Simulation summary

NaAgCl6 (P-1), neutral Li interstitial, 32-atom cell / r2SCAN+D3(BJ) / cell spin magnetic moment: 1 μ_B / max. atomic spin moment ms: 0.256 μ_B
InGaZnO4 (R3m), Na_In, 1 in 7 / DFT (LDA) / cell spin magnetic moment: 2 μ_B / max. atomic spin moment ms: 0.137 μ_B
GeSe2 (I-42d), Mn_Ge, 1 in 16 / DFT-PBEsol / cell spin magnetic moment: 3 μ_B / max. atomic spin moment ms: 2.783 μ_B
Ba3CaFe2O9 (P-3m1), Ca_Ba^{0} (site 1 of 2), 30-atom cell / DFT (r2SCAN) / cell spin magnetic moment: 0.000 μ_B / max. atomic spin moment ms: 2.411 μ_B
alpha-V2O5 (Pmmn), Au_V, 1 in 8 / BLYP+U / cell spin magnetic moment: 2.002 μ_B / max. atomic spin moment ms: 0.862 μ_B
MnTe (I-4m2), Se_Te, 1 in 16 / DFT-PBEsol / cell spin magnetic moment: 0.000 μ_B / max. atomic spin moment ms: 4.111 μ_B
tavorite-type HFeSO5, V_S^{0}, 32-atom cell / DFT (r2SCAN) (remark: not the ground state) / cell spin magnetic moment: 18 μ_B / max. atomic spin moment ms: 3.991 μ_B
ordered Cd0.75Zn0.25Se0.75Te0.25 (Pmm2), V_Cd^{0} (site 3 of 3), 32-atom cell / DFT (r2SCAN) (remark: doubtful: the moment doesn't fit the electron count, so bands are partly filled on this k-mesh) / cell spin magnetic moment: 0.586 μ_B / max. atomic spin moment ms: 0.056 μ_B
KNbO3 (Amm2), Ge substituting for Nb, 1 in 8 / DFT (r2SCAN) (remark: doubtful: the moment doesn't fit the electron count, so bands are partly filled on this k-mesh) / cell spin magnetic moment: 0.732 μ_B / max. atomic spin moment ms: 0.093 μ_B
SrSiO3 (Pm-3m), Re_Si, 1 in 8 / AM05 / cell spin magnetic moment: 3 μ_B / max. atomic spin moment ms: 1.912 μ_B
chalcopyrite CuInS2, Nb_In, 1 in 8 / r2SCAN+D3(BJ)-ATM / cell spin magnetic moment: 2 μ_B / max. atomic spin moment ms: 1.213 μ_B
ordered Cs0.5Rb0.5TlI2 (P2/m), Sr_Cs, 1 in 4 / DFT (LDA) (remark: doubtful) / cell spin magnetic moment: 0.004 μ_B / max. atomic spin moment ms: 0.000 μ_B